Within DFT (r2SCAN), tetragonal HfPd7Ga2 (#139) is found to have a mean net atomic charge of Hf from Bader analysis of 1.86 e, a mean net atomic charge of Pd from Bader analysis of -0.44 e and a mean net atomic charge of Ga from Bader analysis of 0.62 e.
Within DFT (r2SCAN), MgAl3SiO6(BO3) (Pnma) is found to have a mean net atomic charge of Mg from Bader analysis of 1.77 e, a mean net atomic charge of Al from Bader analysis of 2.59 e, a mean net atomic charge of Si from Bader analysis of 3.33 e, a mean net atomic charge of B from Bader analysis of 2.43 e and a mean net atomic charge of O from Bader analysis of -1.70 e.
SrPd2Au3 (P6/mmm) was studied in DFT (r2SCAN), where its mean net atomic charge of Sr from Bader analysis equals 1.48 e, its mean net atomic charge of Pd from Bader analysis equals -0.24 e and its mean net atomic charge of Au from Bader analysis equals -0.33 e.
Within r2SCAN+rVV10, monoclinic CsPuGeSe3 (#11) is found to have a mean net atomic charge of Cs from Bader analysis of 0.80 e, a mean net atomic charge of Pu from Bader analysis of 1.72 e, a mean net atomic charge of Ge from Bader analysis of 0.58 e and a mean net atomic charge of Se from Bader analysis of -1.03 e.
Within DFT (r2SCAN), Bi2O2(SeO4) (Ccce) is found to have a mean net atomic charge of Bi from Bader analysis of 2.05 e, a mean net atomic charge of Se from Bader analysis of 2.96 e and a mean net atomic charge of O from Bader analysis of -1.18 e.
tetragonal Mn2NiGa was studied in DFT (r2SCAN), where its mean net atomic charge of Mn from Bader analysis equals 0.36 e, its mean net atomic charge of Ni from Bader analysis equals -0.55 e and its mean net atomic charge of Ga from Bader analysis equals -0.17 e.
Within r2SCAN+U, Ni2AlO2(BO3) (Pbam) is found to have a mean net atomic charge of Ni from Bader analysis of 1.34 e, a mean net atomic charge of Al from Bader analysis of 2.59 e, a mean net atomic charge of B from Bader analysis of 2.41 e and a mean net atomic charge of O from Bader analysis of -1.54 e.
Within DFT (r2SCAN), monoclinic CuAu2Zn8 (#12) is found to have a mean net atomic charge of Cu from Bader analysis of -0.29 e, a mean net atomic charge of Au from Bader analysis of -0.91 e and a mean net atomic charge of Zn from Bader analysis of 0.26 e.
Within DFT (r2SCAN), cubic Cr2Pt6B (#225) is found to have a mean net atomic charge of Cr from Bader analysis of 1.14 e, a mean net atomic charge of Pt from Bader analysis of -0.47 e and a mean net atomic charge of B from Bader analysis of 0.56 e.
triclinic C36H26Br2N2O8 (#2) was studied in r2SCAN+rVV10, where its mean net atomic charge of C from Bader analysis equals 0.23 e, its mean net atomic charge of H from Bader analysis equals 0.18 e, its mean net atomic charge of O from Bader analysis equals -1.25 e, its mean net atomic charge of N from Bader analysis equals -1.38 e and its mean net atomic charge of Br from Bader analysis equals -0.09 e.
Mg4RhIrIn2 (P-6m2) was studied in DFT (r2SCAN), where its mean net atomic charge of Mg from Bader analysis equals 1.51 e, its mean net atomic charge of Rh from Bader analysis equals -2.64 e, its mean net atomic charge of Ir from Bader analysis equals -3.13 e and its mean net atomic charge of In from Bader analysis equals -0.14 e.
hexagonal YZrNi2P2 (#194) was studied in DFT (r2SCAN), where its mean net atomic charge of Y from Bader analysis equals 1.77 e, its mean net atomic charge of Zr from Bader analysis equals 1.76 e, its mean net atomic charge of Ni from Bader analysis equals -0.53 e and its mean net atomic charge of P from Bader analysis equals -1.23 e.